Computed values

PBE0-D3(BJ)/SMD//B3LYP-D4 run on reaction of H2O2 with Si(OH)(SiH3)3 in water to give H2O and Si(OH)(SiH3)2(OSiH3), undissociated molecules at 1 mol/L in pure water, no explicit solvent (remark: checked against only a few measurements) finished: Gibbs free energy of reaction at 25 °C = -489.3 kJ mol⁻¹
DLPNO-CCSD(T)/CBS//B3LYP-D4 plus ωB97M-V/SMD solvation run on reaction of H2O with Si(OH)3(CH2CH2SiH3) in water to give SiH3(CH2CH3) and Si(OH)4, undissociated molecules at 1 mol/L in pure water, no explicit solvent (remark: checked against only a few measurements) finished: Gibbs free energy of reaction at 25 °C = -109.0 kJ mol⁻¹
PBE0-D3(BJ)/SMD//B3LYP-D4 run on reaction of Si(NH2)3(N(CH3)(SiH3)) with H2O in water to form SiH3(NHCH3) and Si(OH)(NH2)3, undissociated molecules at 1 mol/L in pure water, no explicit solvent (remark: checked against only a few measurements) finished: Gibbs free energy of reaction at 25 °C = -46.4 kJ mol⁻¹
ωB97M-V/C-PCM//B3LYP-D4 run on aqueous-phase reaction of Al(OH)2(OAlF2(H2O))(H2O) with H2O2 to give AlF2(OOH)(H2O) and Al(OH)3(H2O), undissociated molecules at 1 mol/L in pure water, no explicit solvent (remark: checked against only a few measurements) finished: Gibbs free energy of reaction at 25 °C = 65.3 kJ mol⁻¹
LC-ωPBE-D3(BJ)/SMD//B3LYP-D4 run on aqueous-phase reaction between Si(NH2)2(SiH3)(NHSiH3) and H3PO4 giving Si(NH2)2(SiH3)(OP(O)(OH)2) and SiH3(NH2), undissociated molecules at 1 mol/L in pure water, no explicit solvent (remark: checked against only a few measurements) finished: Gibbs free energy of reaction at 25 °C = -65.0 kJ mol⁻¹
DLPNO-CCSD(T)/CBS//B3LYP-D4 plus ωB97M-V/SMD solvation run on the aqueous reaction SiH2F(GeH3) + H2O2 → H2O + SiHF(OH)(GeH3), undissociated molecules at 1 mol/L in pure water, no explicit solvent (remark: checked against only a few measurements) finished: Gibbs free energy of reaction at 25 °C = -451.1 kJ mol⁻¹
ωB97M-V/SMD//B3LYP-D4 run on the aqueous reaction H2SO4 + Ti(OH)3(OTi(OH)3) → Ti(OH)3(OS(O)2(OH)) + Ti(OH)4, undissociated molecules at 1 mol/L in pure water, no explicit solvent (remark: checked against only a few measurements) finished: Gibbs free energy of reaction at 25 °C = -11.0 kJ mol⁻¹, Δ_rE (electronic) = -0.9 kJ mol⁻¹
PBE0-D3(BJ)/SMD//B3LYP-D4 run on reaction of H2O with SiH3Cl in water to give HCl and SiH3(OH), undissociated molecules at 1 mol/L in pure water, no explicit solvent (remark: checked against only a few measurements) finished: Gibbs free energy of reaction at 25 °C = 11.2 kJ mol⁻¹
DLPNO-CCSD(T)/CBS//B3LYP-D4 plus ωB97M-V/SMD solvation run on the aqueous reaction H2O + Ge(OH)3(GeH3) → GeH4 + Ge(OH)4, undissociated molecules at 1 mol/L in pure water, no explicit solvent (remark: checked against only a few measurements) finished: Gibbs free energy of reaction at 25 °C = -6.6 kJ mol⁻¹
PBE0-D3(BJ)/SMD//B3LYP-D4 run on reaction of Si(CH3)(NH2)2(NHSiH3) with H2O in water to give Si(OH)(CH3)(NH2)2 and SiH3(NH2), undissociated molecules at 1 mol/L in pure water, no explicit solvent (remark: checked against only a few measurements) finished: Gibbs free energy of reaction at 25 °C = -37.9 kJ mol⁻¹
ωB97M-V/C-PCM//B3LYP-D4 run on reaction of SiF(OSiH3)3 with NH3 in water to give HF and Si(NH2)(OSiH3)3, undissociated molecules at 1 mol/L in pure water, no explicit solvent (remark: checked against only a few measurements) finished: Gibbs free energy of reaction at 25 °C = 80.8 kJ mol⁻¹
ωB97M-V/SMD//B3LYP-D4 run on the aqueous reaction SiF3(N(SiH3)2) + H2O → SiF3(OH) + SiH3(NHSiH3), undissociated molecules at 1 mol/L in pure water, no explicit solvent (remark: checked against only a few measurements) finished: Gibbs free energy of reaction at 25 °C = -38.2 kJ mol⁻¹, Δ_rE (electronic) = -18.8 kJ mol⁻¹
DLPNO-CCSD(T)/CBS//B3LYP-D4 plus ωB97M-V/SMD solvation run on reaction of SiH2(NH2)(NHSiH3) with H2O in water to give SiH2(OH)(NH2) and SiH3(NH2), undissociated molecules at 1 mol/L in pure water, no explicit solvent (remark: checked against only a few measurements) finished: Gibbs free energy of reaction at 25 °C = -37.4 kJ mol⁻¹
ωB97M-V/SMD//B3LYP-D4 run on reaction of B(NH2)2(NHB(OH)2) with H2O in water to form B(NH2)3 and B(OH)3, undissociated molecules at 1 mol/L in pure water, no explicit solvent (remark: checked against only a few measurements) finished: Gibbs free energy of reaction at 25 °C = -36.5 kJ mol⁻¹, Δ_rE (electronic) = -14.1 kJ mol⁻¹
DLPNO-CCSD(T)/CBS//B3LYP-D4 plus ωB97M-V/SMD solvation run on reaction of HF with SiF3(NH2) in water to give SiF4 and NH3, undissociated molecules at 1 mol/L in pure water, no explicit solvent (remark: checked against only a few measurements; the continuum hydrates HF too weakly) finished: Gibbs free energy of reaction at 25 °C = -47.5 kJ mol⁻¹
ωB97M-V/C-PCM//B3LYP-D4 run on the aqueous reaction H2O2 + [B(OH)4]⁻ → H2O + [B(OH)3(OOH)]⁻, undissociated molecules at 1 mol/L in pure water, no explicit solvent (remark: checked against only a few measurements) finished: Gibbs free energy of reaction at 25 °C = -16.3 kJ mol⁻¹
ωB97M-V/C-PCM//B3LYP-D4 run on reaction of H2O2 with GeF2(GeH3)2 in water to give H2O and GeF2(GeH3)(OGeH3), undissociated molecules at 1 mol/L in pure water, no explicit solvent (remark: checked against only a few measurements) finished: Gibbs free energy of reaction at 25 °C = -371.4 kJ mol⁻¹
DLPNO-CCSD(T)/CBS//B3LYP-D4 plus ωB97M-V/SMD solvation run on reaction of H2O2 with GeH2(GeH3)2 in water to give GeH(OOH)(GeH3)2 and H2, undissociated molecules at 1 mol/L in pure water, no explicit solvent (remark: checked against only a few measurements) finished: Gibbs free energy of reaction at 25 °C = 11.5 kJ mol⁻¹
ωB97M-V/SMD//B3LYP-D4 run on HF + Sn(OH)3(OSi(OH)3) → SiF(OH)3 + Sn(OH)4 (in water), undissociated molecules at 1 mol/L in pure water, no explicit solvent (remark: checked against only a few measurements; the continuum hydrates HF too weakly) finished: Gibbs free energy of reaction at 25 °C = -40.5 kJ mol⁻¹, Δ_rE (electronic) = -19.6 kJ mol⁻¹
ωB97M-V/C-PCM//B3LYP-D4 run on the aqueous reaction CH3C(O)OOH + Si(GeH3)4 → CH3COOH + Si(GeH3)3(OGeH3), undissociated molecules at 1 mol/L in pure water, no explicit solvent (remark: checked against only a few measurements) finished: Gibbs free energy of reaction at 25 °C = -398.1 kJ mol⁻¹
DLPNO-CCSD(T)/CBS//B3LYP-D4 plus ωB97M-V/SMD solvation run on reaction of CH3C(O)OOH with Si(OH)(GeH3)(SiH3)2 in water to give CH3COOH and Si(OH)(GeH3)(SiH3)(OSiH3), undissociated molecules at 1 mol/L in pure water, no explicit solvent (remark: checked against only a few measurements) finished: Gibbs free energy of reaction at 25 °C = -527.9 kJ mol⁻¹
DLPNO-CCSD(T)/CBS//B3LYP-D4 plus ωB97M-V/SMD solvation run on aqueous-phase reaction between Si(OH)(NH2)2(NHSiH3) and H2SO4 giving Si(OH)(NH2)2(OS(O)2(OH)) and SiH3(NH2), undissociated molecules at 1 mol/L in pure water, no explicit solvent (remark: checked against only a few measurements) finished: Gibbs free energy of reaction at 25 °C = -101.6 kJ mol⁻¹
ωB97M-V/SMD//B3LYP-D4 run on the aqueous reaction Si(OH)2(NH2)(NHSiH3) + H3PO4 → SiH3(NH2) + Si(OH)2(NH2)(OP(O)(OH)2), undissociated molecules at 1 mol/L in pure water, no explicit solvent (remark: checked against only a few measurements) finished: Gibbs free energy of reaction at 25 °C = -43.5 kJ mol⁻¹, Δ_rE (electronic) = -55.3 kJ mol⁻¹
PBE0-D3(BJ)/SMD//B3LYP-D4 run on NH3 + Si(OH)3(OB(OH)2) → B(OH)2(NH2) + Si(OH)4 (in water), undissociated molecules at 1 mol/L in pure water, no explicit solvent (remark: checked against only a few measurements) finished: Gibbs free energy of reaction at 25 °C = 14.5 kJ mol⁻¹
PBE0-D3(BJ)/SMD//B3LYP-D4 run on formation of [SiH2(BH3)(OSiH2OH)]⁻ and H2O from [SiH2(BH3)(SiH2OH)]⁻ and H2O2 in aqueous solution, undissociated molecules at 1 mol/L in pure water, no explicit solvent (remark: checked against only a few measurements) finished: Gibbs free energy of reaction at 25 °C = -506.8 kJ mol⁻¹
LC-ωPBE-D3(BJ)/SMD//B3LYP-D4 run on reaction of HF with Hf(OH)3(NH2) in water to give NH3 and HfF(OH)3, undissociated molecules at 1 mol/L in pure water, no explicit solvent (remark: checked against only a few measurements; the continuum hydrates HF too weakly) finished: Gibbs free energy of reaction at 25 °C = -136.7 kJ mol⁻¹
DLPNO-CCSD(T)/CBS//B3LYP-D4 plus ωB97M-V/SMD solvation run on reaction of H2O2 with SiH(GeH3)(SiH3)2 in water to give H2O and Si(OH)(GeH3)(SiH3)2, undissociated molecules at 1 mol/L in pure water, no explicit solvent (remark: checked against only a few measurements) finished: Gibbs free energy of reaction at 25 °C = -403.5 kJ mol⁻¹
LC-ωPBE-D3(BJ)/SMD//B3LYP-D4 run on aqueous reaction CH3COOH + Zn(OH)(OZn(OH)(H2O)2)(H2O)2 → Zn(OH)(OC(O)(CH3))(H2O)2 + Zn(OH)2(H2O)2, undissociated molecules at 1 mol/L in pure water, no explicit solvent (remark: checked against only a few measurements) finished: Gibbs free energy of reaction at 25 °C = 15.2 kJ mol⁻¹
DLPNO-CCSD(T)/CBS//B3LYP-D4 plus ωB97M-V/SMD solvation run on reaction of H2O with GeH(GeH3)(SiH3)2 in water to give GeH(OH)(GeH3)(SiH3) and SiH4, undissociated molecules at 1 mol/L in pure water, no explicit solvent (remark: checked against only a few measurements) finished: Gibbs free energy of reaction at 25 °C = 11.7 kJ mol⁻¹
LC-ωPBE-D3(BJ)/SMD//B3LYP-D4 run on reaction of Si(NH2)3(OSiH3) with H2O in water to give Si(OH)(NH2)3 and SiH3(OH), undissociated molecules at 1 mol/L in pure water, no explicit solvent (remark: checked against only a few measurements) finished: Gibbs free energy of reaction at 25 °C = 8.8 kJ mol⁻¹
DLPNO-CCSD(T)/CBS//B3LYP-D4 plus ωB97M-V/SMD solvation run on the aqueous reaction Si(CH3)2(NH2)(NHSiH3) + H3PO4 → Si(CH3)2(NH2)(OP(O)(OH)2) + SiH3(NH2), undissociated molecules at 1 mol/L in pure water, no explicit solvent (remark: checked against only a few measurements) finished: Gibbs free energy of reaction at 25 °C = -74.2 kJ mol⁻¹
PBE0-D3(BJ)/SMD//B3LYP-D4 run on aqueous-phase reaction of Ga(OH)2(OGa(OH)2(H2O))(H2O) with HF to give GaF(OH)2(H2O) and Ga(OH)3(H2O), undissociated molecules at 1 mol/L in pure water, no explicit solvent (remark: checked against only a few measurements; the continuum hydrates HF too weakly) finished: Gibbs free energy of reaction at 25 °C = 2.7 kJ mol⁻¹